Simulation summary

Calculations on the vacancy–N complex (V_In–N_O) in cubic In₂O₃ (charge +1, spin 1/2, on the In site with 6 O at a mean 2.19 Å, about C1 symmetry, nucleus: In with 6 O at 2.11 to 2.39 Å, 3.55 Å from the atom with the most spin) with DD-PBE0 on HSE06 geometries (remark: this charge is never the stable one; the isotropic part lacks core polarization) yield an A_iso(¹¹⁵In) of 15.2 MHz and an axial component of the ¹¹⁵In hyperfine tensor, (A∥ − a_iso)/2 of 1.50 MHz.